First-principles data

r2SCAN+rVV10 gives the F-43m ZnSe(110)/Fm-3m Na2O(110) interface a work of separation of 1.34 J/m², a shortest distance across of 1.99 Å and an interface dipole of 3.30 eV.
r2SCAN with HSE06 band edges predicts that the interface between Lu and Si(110) has an electron barrier of 0.47 eV and a hole barrier of 0.64 eV.
r2SCAN+rVV10 gives P-6m2 WN(10-10) on I41/amd TaBO4(110) (remark: this method failed a lab check: work of separation) a work of separation of 0.39 J/m².
r2SCAN+rVV10 predicts that the Fm-3m Pd(100)/Fm-3m PrN(100) interface has a shortest distance across of 2.16 Å and an interface dipole of 2.10 eV.
r2SCAN+rVV10 with dielectric-dependent hybrid r2SCAN band edges gives the I-42d ZnSnP2(110)/I-42d CdSnP2(110) heterojunction (remark: not checked against measurements) a valence offset (film less substrate) of 0.03 eV and a conduction offset (film less substrate) of 0.52 eV.
r2SCAN+rVV10 predicts that the Im-3m Li(100)/I41/a SrZnF4(001) interface has a shortest distance across of 1.76 Å and an interface dipole of -0.69 eV.
r2SCAN+rVV10 with HSE06 band edges predicts that the P63/mmc Er(0001)/Cc Cu2SiS3(010) interface (remark: this method failed a lab check: a barrier's change between two metals on one substrate; 4f levels left out) has an electron barrier of 1.06 eV and a hole barrier of 1.45 eV.
dielectric-dependent PBE0 predicts that amorphous La0.9Ti0.1O1.55 on monolayer WSe2 (remark: a learned potential made the glass; this method failed its lab check) has a calculated insulator gap of 5.115 eV.